Simulation summary

An In atom (neighbours O at 2.09, 2.12, 2.19, 2.28 and 2.32 Å; nearest metal Zn at 2.91 Å; 2.0 Å from the defect) at an O vacancy (charge +1; the missing O was bonded to 2 In and 1 Zn; nearest metals In at 1.9 Å, In at 2.0 Å, Zn at 2.1 Å, Zn at 3.4 Å and Zn at 3.4 Å) in amorphous In-Zn mixed oxide with a molar In-to-Zn ratio of 1:1 was studied in LAK on r2SCAN geometries (remark: a learned potential made the glass; it may ionize in a larger cell; this form is never the stable one in HSE06), where its atomic s spin population ρs in the PAW sphere equals 0.019 electrons, its p-projected spin density integrated over the atomic PAW sphere equals 0.018 electrons and its d-orbital spin population in the atom's PAW sphere equals 0.008 electrons.

An O atom (neighbours Ga at 1.82 Å (which has 4 O), Zn at 1.89 Å (4 O), Zn at 1.92 Å (3 O); 2.69 Å from the defect) at interstitial H (charge 0; as H on metal; nearest metals Zn at 1.6 Å, Zn at 2.1 Å, Zn at 2.8 Å, Zn at 3.2 Å and In at 3.3 Å) in amorphous In-Ga-Zn-O (In:Ga:Zn = 1:1:2) was studied in HSE06 on r2SCAN geometries (remark: a learned potential made the glass; the structure isn't a minimum in HSE06; this form is never the stable one in HSE06), where its atomic s spin population ρs in the PAW sphere equals 0.006 electrons and its p-projected spin density integrated over the atomic PAW sphere equals 0.064 electrons.

A Zn atom (neighbours O at 1.90, 1.94, 1.99 and 2.03 Å; nearest metal Ga at 3.04 Å; 2.77 Å from the defect) at interstitial H (charge 0; as H on metal; nearest metals Zn at 1.7 Å, Zn at 2.8 Å, Ga at 3.2 Å, Ga at 3.3 Å and Ga at 3.4 Å) in amorphous Ga-Zn oxide (Ga:Zn = 2:1) was studied in HSE06 on r2SCAN geometries (remark: a learned potential made the glass; this form is never the stable one in HSE06), where its atomic s spin population ρs in the PAW sphere equals -0.003 electrons, its p-projected spin density integrated over the atomic PAW sphere equals -0.003 electrons and its d-orbital spin population in the atom's PAW sphere equals 0.002 electrons.

Within LAK on r2SCAN geometries, a Ga atom (neighbours O at 1.81, 1.84, 1.85 and 1.86 Å; nearest metal Ga at 3.05 Å; 4.64 Å from the defect) at an O vacancy (charge +1; the missing O was bonded to 2 Ga and 1 Zn; nearest metals Zn at 1.5 Å, Ga at 1.8 Å, Ga at 3.0 Å, Ga at 3.1 Å and Ga at 3.3 Å) in amorphous Ga-Zn oxide (Ga:Zn = 1:1) (remark: a learned potential made the glass; this form is never the stable one in HSE06) is found to have an atomic s spin population ρs in the PAW sphere of 0.001 electrons, a p-projected spin density integrated over the atomic PAW sphere of 0.001 electrons and a d-orbital spin population in the atom's PAW sphere of 0.000 electrons.

Within HSE06 on r2SCAN geometries, an O atom (neighbours Ga at 1.84 Å (which has 3 O), In at 2.12 Å (4 O), In at 2.24 Å (6 O); 3.06 Å from the defect) at an O vacancy (charge +1; the missing O was bonded to 2 In, 1 Ga and 1 Zn; nearest metals Ga at 1.8 Å, Zn at 1.9 Å, In at 2.7 Å, In at 2.8 Å and Zn at 3.3 Å) in amorphous In-Ga-Zn oxide (In:Ga:Zn = 2:1:2) (remark: a learned potential made the glass; this form is never the stable one in HSE06) is found to have an atomic s spin population ρs in the PAW sphere of 0.005 electrons and a p-projected spin density integrated over the atomic PAW sphere of 0.052 electrons.

Within HSE06 on r2SCAN geometries, an O atom (neighbours Zn at 1.92 Å (which has 4 O), In at 2.16 Å (5 O), In at 2.38 Å (4 O), In at 2.41 Å (6 O); 2.63 Å from the defect) at an O vacancy holding one H (charge 0; as H on metal; the missing O was bonded to 2 In and 2 Zn; nearest metals In at 2.1 Å, Zn at 2.4 Å, In at 2.4 Å, Zn at 2.6 Å and Ga at 4.1 Å) in low-density a-InGaZnO₄ model with ρ = 5.24 g·cm⁻³ (remark: a learned potential made the glass; this form is never the stable one in HSE06) is found to have an atomic s spin population ρs in the PAW sphere of 0.006 electrons and a p-projected spin density integrated over the atomic PAW sphere of 0.060 electrons.

Within LAK on r2SCAN geometries, an In atom (neighbours O at 2.04, 2.07, 2.09 and 2.10 Å; nearest metal Ga at 3.17 Å; 2.56 Å from the defect) at an O vacancy (charge +1; the missing O was bonded to 3 In and 1 Ga; nearest metals In at 1.9 Å, In at 2.1 Å, Ga at 2.4 Å, In at 2.6 Å and In at 3.8 Å) in amorphous In-Ga mixed oxide with a molar In-to-Ga ratio of 1:1 (remark: a learned potential made the glass; this form is never the stable one in HSE06) is found to have an atomic s spin population ρs in the PAW sphere of 0.002 electrons, a p-projected spin density integrated over the atomic PAW sphere of 0.001 electrons and a d-orbital spin population in the atom's PAW sphere of 0.003 electrons.

Within HSE06 on r2SCAN geometries, an O atom (neighbours Ga at 1.83 Å (which has 3 O), Zn at 1.97 Å (4 O), Zn at 2.01 Å (4 O), Zn at 2.22 Å (4 O); 3.1 Å from the defect) at an O vacancy (charge +1; the missing O was bonded to 1 Ga and 3 Zn; nearest metals Zn at 1.8 Å, Ga at 1.8 Å, Zn at 2.4 Å, Zn at 2.7 Å and Zn at 3.3 Å) in amorphous In-Ga-Zn-O (In:Ga:Zn = 1:3:6) (remark: a learned potential made the glass; this form is never the stable one in HSE06) is found to have an atomic s spin population ρs in the PAW sphere of 0.004 electrons and a p-projected spin density integrated over the atomic PAW sphere of 0.057 electrons.

A Ga atom (neighbours O at 1.82, 1.90, 1.94 and 1.96 Å; H at 1.78 Å; nearest metal Zn at 3.11 Å; 1.78 Å from the defect) at interstitial H (charge 0; as H on metal; nearest metals Ga at 1.8 Å, Zn at 2.6 Å, Zn at 2.7 Å, Ga at 2.7 Å and In at 3.1 Å) in amorphous In-Ga-Zn-O (In:Ga:Zn = 5:1:6) was studied in LAK on r2SCAN geometries (remark: a learned potential made the glass; this form is never the stable one in HSE06), where its atomic s spin population ρs in the PAW sphere equals -0.008 electrons, its p-projected spin density integrated over the atomic PAW sphere equals -0.001 electrons and its d-orbital spin population in the atom's PAW sphere equals 0.021 electrons.

An In atom (neighbours O at 2.06, 2.08, 2.15, 2.21, 2.25 and 2.57 Å; nearest metal In at 3.11 Å; 5.37 Å from the defect) at an O vacancy (charge +1; the missing O was bonded to 3 In and 1 Ga; nearest metals In at 1.9 Å, In at 2.1 Å, Ga at 2.2 Å, In at 2.7 Å and Ga at 3.3 Å) in amorphous In-Ga mixed oxide with a molar In-to-Ga ratio of 2:1 was studied in LAK on r2SCAN geometries (remark: a learned potential made the glass; this form is never the stable one in HSE06), where its atomic s spin population ρs in the PAW sphere equals 0.002 electrons, its p-projected spin density integrated over the atomic PAW sphere equals 0.001 electrons and its d-orbital spin population in the atom's PAW sphere equals 0.001 electrons.

An In atom (neighbours O at 2.04, 2.06, 2.11, 2.22 and 2.36 Å; nearest metal Ga at 3.17 Å; 2.56 Å from the defect) at an O vacancy (charge +1; the missing O was bonded to 1 In, 1 Ga and 1 Zn; nearest metals Ga at 1.9 Å, Zn at 2.5 Å, In at 2.6 Å, In at 3.1 Å and Ga at 3.4 Å) in amorphous In-Ga-Zn-O (In:Ga:Zn = 3:2:1) was studied in HSE06 on r2SCAN geometries (remark: a learned potential made the glass; it may ionize in a larger cell; this form is never the stable one in HSE06), where its atomic s spin population ρs in the PAW sphere equals 0.004 electrons, its p-projected spin density integrated over the atomic PAW sphere equals 0.001 electrons and its d-orbital spin population in the atom's PAW sphere equals 0.000 electrons.

Within HSE06 on r2SCAN geometries, a Zn atom (neighbours O at 1.93, 1.96, 2.16 and 2.18 Å; H at 1.64 Å; nearest metal Zn at 2.83 Å; 1.64 Å from the defect) at interstitial H (charge 0; as H on metal; nearest metals Zn at 1.6 Å, Zn at 1.8 Å, In at 2.7 Å, Zn at 2.9 Å and Zn at 2.9 Å) in amorphous In-Zn mixed oxide with a molar In-to-Zn ratio of 1:5 (remark: a learned potential made the glass; the structure isn't a minimum in HSE06; this form is never the stable one in HSE06) is found to have an atomic s spin population ρs in the PAW sphere of -0.001 electrons, a p-projected spin density integrated over the atomic PAW sphere of 0.006 electrons and a d-orbital spin population in the atom's PAW sphere of 0.063 electrons.

Within HSE06 on r2SCAN geometries, an In atom (neighbours O at 2.12, 2.15, 2.18 and 2.22 Å; nearest metal Zn at 3.06 Å; 1.7 Å from the defect) with the most spin in its sphere at an O vacancy (charge +1; the missing O was bonded to 2 In and 2 Zn; nearest metals In at 1.7 Å, Zn at 2.0 Å, Zn at 2.3 Å, Ga at 3.0 Å and In at 3.1 Å) in amorphous In-Ga-Zn-O (In:Ga:Zn = 1:1:4) (remark: a learned potential made the glass; this form is never the stable one in HSE06) is found to have an atomic s spin population ρs in the PAW sphere of 0.093 electrons, a p-projected spin density integrated over the atomic PAW sphere of 0.070 electrons and a d-orbital spin population in the atom's PAW sphere of 0.010 electrons.

Within LAK on r2SCAN geometries, a Ga atom (neighbours O at 1.85, 1.85, 1.88 and 1.88 Å; nearest metal Ga at 3.02 Å; 2.41 Å from the defect) at an O vacancy holding two H (charge +1; as two H on metals; the missing O was bonded to 3 Ga and 1 Zn; nearest metals Ga at 1.8 Å, Ga at 2.0 Å, Ga at 2.4 Å, Zn at 2.5 Å and Ga at 3.5 Å) in amorphous In-Ga-Zn-O (In:Ga:Zn = 1:4:1) (remark: a learned potential made the glass; the structure isn't a minimum in HSE06; this form is never the stable one in HSE06) is found to have an atomic s spin population ρs in the PAW sphere of -0.001 electrons, a p-projected spin density integrated over the atomic PAW sphere of -0.002 electrons and a d-orbital spin population in the atom's PAW sphere of 0.000 electrons.

Within LAK on r2SCAN geometries, an O atom (neighbours Ga at 1.85 Å (which has 4 O), Ga at 1.89 Å (5 O), Ga at 1.91 Å (3 O); 3.06 Å from the defect) at an O vacancy (charge +1; the missing O was bonded to 3 Ga; nearest metals Ga at 1.8 Å, Ga at 2.1 Å, Ga at 3.0 Å, Ga at 3.2 Å and Ga at 3.3 Å) in amorphous Ga₂O₃ (remark: a learned potential made the glass; this form is never the stable one in HSE06) is found to have an atomic s spin population ρs in the PAW sphere of 0.007 electrons and a p-projected spin density integrated over the atomic PAW sphere of 0.071 electrons.

Within HSE06 on r2SCAN geometries, an In atom (neighbours O at 2.11, 2.15, 2.21, 2.23, 2.24 and 2.26 Å; nearest metal Ga at 2.96 Å; 4.46 Å from the defect) at an O vacancy holding two H (charge +1; as H2; the missing O was bonded to 4 Ga; nearest metals Ga at 1.9 Å, Ga at 2.2 Å, Ga at 2.3 Å, Ga at 2.3 Å and Ga at 3.3 Å) in amorphous In-Ga mixed oxide with a molar In-to-Ga ratio of 1:2 (remark: a learned potential made the glass; this form is never the stable one in HSE06) is found to have an atomic s spin population ρs in the PAW sphere of 0.001 electrons, a p-projected spin density integrated over the atomic PAW sphere of 0.001 electrons and a d-orbital spin population in the atom's PAW sphere of 0.001 electrons.